interstitial N at the Σ3 (112)[1-10] symmetric tilt grain boundary in L12 Al3Sc, segregant areal density 0.61 nm^-2
functional: RPBE
remark: not checked against measurements
segregation energy relative to the equivalent site in bulk Al3Sc (negative if bound), most stable site: -0.84 eV